| Compound | Space group | Method | Calculated band gap [eV] |
|---|---|---|---|
| β-disodium disulfide | - | DD-r2SCANH | 3.5 |
| LiLuMgSe3 | R3m | r2SCAN+rVV10 | 2.3 |